Compound, Space group, Functional, Remark, Bulk modulus divided by modulus of rigidity, Longitudinal wave velocity [km s⁻¹], v_t [km s⁻¹], Average acoustic velocity [km s⁻¹], θ_Debye [K], Amorphous limit of the lattice thermal conductivity [W m⁻¹ K⁻¹]
KYGeS4, P21, r²SCAN+rVV10, -, 1.68, 4.11, 2.37, 2.63, 268, 0.58
ordered Ta0.75Nb0.25V2, "P3m1, no. 156", r2SCAN, "metallic, and in good metals electrons carry most of the heat", 3.80, 5.38, 2.38, 2.68, 324, 0.93
BaTa2O6, C2/m, r2SCAN, -, 2.07, 4.71, 2.55, 2.85, 339, 0.87
Y6PSe2S3, C2/m, r2SCAN, "metallic, and in good metals electrons carry most of the heat", 1.79, 5.55, 3.14, 3.49, 369, 0.83
Br6CaRb4, "R-3c, no. 167", r²SCAN+rVV10, -, 1.71, 2.83, 1.62, 1.80, 162, 0.31
Mo6Se8Tm Chevrel phase, -, r2SCAN, "metallic, and in good metals electrons carry most of the heat", 2.13, 4.22, 2.27, 2.53, 276, 0.65
Ni3PdTi8, "P4/mmm, no. 123", r2SCAN, "metallic, and in good metals electrons carry most of the heat", 2.49, 6.12, 3.13, 3.51, 425, 1.1
C6H5N5, Cc, r²SCAN+rVV10, -, 2.35, 4.58, 2.38, 2.67, 377, 1.2
YBi7Ti6O24, P1, r2SCAN, -, 1.61, 4.63, 2.70, 3.00, 381, 1.0
BCuO2, "I-42d, no. 122", r2SCAN, -, 2.83, 7.77, 3.81, 4.28, 636, 2.1
LaLi3Se3, "R-3, no. 148", r2SCAN, -, 1.61, 4.16, 2.42, 2.69, 277, 0.60
Ba4Te3, "R-3m, no. 166", r²SCAN+rVV10, "metallic, and in good metals electrons carry most of the heat", 2.44, 2.78, 1.43, 1.60, 131, 0.24
Sb6O7(SO4)2, Ccc2, r2SCAN, -, 1.73, 3.81, 2.18, 2.42, 293, 0.75
Ir5V3, "Cmmm, no. 65", r2SCAN, "metallic, and in good metals electrons carry most of the heat", 1.75, 5.72, 3.25, 3.62, 449, 1.2
MgTiCo2, P4/mmm, r2SCAN, "metallic, and in good metals electrons carry most of the heat", 1.39, 5.98, 3.62, 4.00, 500, 1.3
Al12Ca2Pt7, "P-6, no. 174", r2SCAN, "metallic, and in good metals electrons carry most of the heat", 2.71, 4.81, 2.39, 2.68, 311, 0.81